First-principles data

We ran ωB97M-V//ωB97X-D3(BJ) on the electron-induced dipolar dissociation of gaseous FeF3 into F⁻ and FeF2⁺ (remark: not checked against measurements) and found that its thermochemical threshold at 0 K is 10.99 eV.

When Mg incorporated on the Si sublattice next to interstitial F in alpha-quartz silicon dioxide (charge -2, spin 1/2, about C1 symmetry, nucleus: O with 1 Si at 1.67 Å and 1 Mg at 2.19 Å, part of the defect and with the most spin) is calculated with r2SCAN on HSE06 geometries (remark: in a test radical the isotropic part was over 25% off the all-electron value), the ¹⁷O Fermi contact term is -95.6 MHz and the ¹⁷O axial hyperfine parameter b with A∥ = a + 2b is -129 MHz.